| Formula | Symmetry | Method | Result |
|---|---|---|---|
| AlScZr2 | I-4m2 | r²SCAN | shear modulus G 49.4 GPa; modulus of elasticity 125 GPa; Poisson ratio 0.26; ρ_calc 5.00 g/cc; bulk modulus of elasticity 87.5 GPa; elastic anisotropy (universal index) 0.62 |
| Nb2O9Sr3Ti | P-3m1 | r2SCAN+U | unscreened Drude plasma energy 3.95 eV; ħω of the lowest plasmon 1.91 eV; energy width of the transparent range above the plasmon 2.75 eV; average interband dielectric loss factor ε″ over the 800–2500 nm band 0.42 |
| CoSi2Y2 | C2/m | r²SCAN | calculated energy gap 0.0 eV |
| Ag5Au | P-62m | r²SCAN | ρλ along the worst axis 10.5 ×10⁻¹⁶ Ω m² |
| C11H15BF2 | P-1 | r2SCAN+rVV10 | incompressibility 13 GPa |
| Pt8Zn | I4/mmm | r²SCAN | unscreened Drude plasma energy 6.49 eV; minimum Drude plasma frequency over polarization directions 6.35 eV; localised surface plasmon Q factor (−ε_1/ε_2) for 633 nm light 0.82; percentage of solar radiation absorbed by an opaque slab 24 %; T_lum (film thickness 10 nm) 20 %; bandwidth of hyperbolic dispersion 0.00 eV |
| Ba4MnTa3O12 | Im-3m | r2SCAN+U | μ_0M 0.17 T; spin polarisation at the Fermi level -94 % |
| AgInS3Ti | Cmcm | r²SCAN | K/G 2.22; v_l 4.43 km s⁻¹; shear wave velocity 2.35 km s⁻¹; Debye velocity 2.63 km s⁻¹; θ_Debye 281 K; κ_L,min 0.66 W/(m·K) |
| BiMg5Sn4 | P4/mmm | r²SCAN | calculated energy gap 0.0 eV |
| Ni2Sc5Y | Cmcm | r²SCAN | density of states at the Fermi energy 0.95 per eV per atom |
| CsK2HgBr5 | Immm | r2SCAN+rVV10 | electron effective mass m_e* along the a direction 0.47 m_0; electron effective mass along [010] 0.54 m_0; electron effective mass along the c axis 1.2 m_0 |
| ScGe2 | I41/amd | r²SCAN | plasma frequency 5.02 eV; Fermi-surface rms average of v_F 6.72 ×10⁵ m/s; resistivity–mean free path product (ρλ) 14.1 ×10⁻¹⁶ Ω m²; ω_p,min 2.96 eV; highest plasma frequency ω_p in any direction 5.78 eV; figure of merit ρλ along the optimal transport axis 10.9 ×10⁻¹⁶ Ω m² |